## a-HfO2 (F coverage: 6.7 nm⁻²), reaction MoO2Cl2 → MoO2Cl* + Cl* at a full inhibitor layer of (dimethylamino)trimethylsilane (bound by SiMe3(NMe2) + F* → C2H6N* + SiC3H9F; 2.5 per nm²), in-plane cell area 1.19 nm²
optB88-vdW//r2SCAN+rVV10 results
remark: not checked against measurements; from a constrained structure, not a true saddle; one patch of a glass that a learned potential made; the slab has a lower form
transition-state energy (relative to the separated reactants): -0.72 eV
activation barrier (from the adsorbed state): 0.49 eV
shift of the transition-state energy by the inhibitor (inhibited less uninhibited surface, each at its best site): 0.04 eV

## clean TiN (100) facet, reaction Hf(MeCp)2Me2 → C14H19Hf* + H* (by C-H scission, with the H going to the surface's N; Hf(MeCp)2Me2 = dimethylbis(methylcyclopentadienyl)hafnium), in-plane cell area 1.78 nm²
RPBE//r2SCAN+rVV10 results
remark: not checked against measurements
reaction energy (from the separated reactants to the adsorbed products): 1.96 eV

## amorphous SiO2 with 4.1 OH/nm², reaction O-H* + Ru(EtCp)2 → O-Ru(EtCp)* + EtCpH (Ru(EtCp)2 = bis(ethylcyclopentadienyl)ruthenium) at a full inhibitor layer of octylphosphonic acid (bound by OctPO3H2 + OH* → PC8H18O3* + H2O; 4.1 per nm²), less one molecule per cell,, in-plane cell area 1.45 nm², pressure of the gas 10 Pa
transition-state theory on optB88-vdW//r2SCAN+rVV10 results
remark: not checked against measurements; from a constrained structure, not a true saddle; one patch of a glass that a learned potential made; the reference layer relaxed to a lower form; the separated products may be too high; the slab has a lower form; with estimated vibrations
log10 of the net rate per site in s⁻¹, ignoring competing reactions (150 °C): -32.4
log10 of the net rate per site in s⁻¹, ignoring competing reactions (250 °C): -26.9
log10 of the net rate per site in s⁻¹, ignoring competing reactions (350 °C): -23.1

## bare W(110) surface, reaction Hf(NMe2)4 → C8H23HfN4* + H* (by C-H scission; Hf(NMe2)4 = tetrakis(dimethylamido)hafnium) at a full inhibitor layer of benzoic acid (bound by PhCOOH → C7H5O2* + ½ H2; 2.0 per nm²), in-plane cell area 1.48 nm², pressure of the gas 10 Pa
transition-state theory on rev-vdW-DF2//r2SCAN+rVV10 results
remark: not checked against measurements; assumes that the H is carried off; with estimated vibrations
log10 of the net rate per site in s⁻¹, ignoring competing reactions (150 °C): -7.0
log10 of the net rate per site in s⁻¹, ignoring competing reactions (250 °C): -6.9
log10 of the net rate per site in s⁻¹, ignoring competing reactions (350 °C): -6.9